{"formula": "gas-phase oxidative addition of GeH4 to Ru(CH2CHCHCH2)(CO)2 to form RuH(CH2CHCHCH2)(GeH3)(CO)2", "xc": "ωB97X-D3(BJ)", "remark": "a species has a lower, rearranged form", "q_Hirshfeld(Ru) in the product [e]": 0.26}